Computed values

## bare cubic TaN(100), distorted, reaction RuCpEt(CO)2 → C9H9O2Ru* + H* (by C-H scission, with the H going to the surface's N; RuCpEt(CO)2 = dicarbonyl(cyclopentadienyl)(ethyl)ruthenium), 1.54 nm² cell, gas at 10 Pa
transition-state theory on rev-vdW-DF2//r2SCAN+rVV10 results
remark: this method missed its lab check on sticking probabilities; a structure isn't fully relaxed; its electronic state is in doubt; the ideal slab's distortion is peculiar to this cell; the product can fall back, so it assumes a further step that takes 1 s; with estimated vibrations
common logarithm of the net per-site reaction rate in s⁻¹ at 150 °C, competition from other reactions ignored: -10.3
common logarithm of the net per-site reaction rate in s⁻¹ at 250 °C, competition from other reactions ignored: -8.3
common logarithm of the net per-site reaction rate in s⁻¹ at 350 °C, competition from other reactions ignored: -7.0
common logarithm of the net per-site reaction rate in s⁻¹ at 450 °C, competition from other reactions ignored: -6.0

## bare Rh(111), reaction Ru(EtCp)2 → Ru(EtCp)* + EtCp* (Ru(EtCp)2 = bis(ethylcyclopentadienyl)ruthenium) at a full inhibitor layer of aniline (bound by aniline → C6H6N* + ½ H2; 3.0 per nm²), 0.99 nm² cell, gas at 10 Pa
transition-state theory on optB88-vdW//r2SCAN+rVV10 results
remark: not checked against measurements; a product has no bond to the surface, and might desorb; an unconfirmed saddle; crowded by its periodic images; its electronic state is in doubt; r2SCAN+rVV10's magnetism here may be an artefact; the inhibitors move aside, over an unknown barrier; the product can fall back, so it assumes a further step that takes 1 s; with estimated vibrations
common logarithm of the net per-site reaction rate in s⁻¹ at 150 °C, competition from other reactions ignored: -32.4
common logarithm of the net per-site reaction rate in s⁻¹ at 250 °C, competition from other reactions ignored: -25.7
common logarithm of the net per-site reaction rate in s⁻¹ at 350 °C, competition from other reactions ignored: -23.6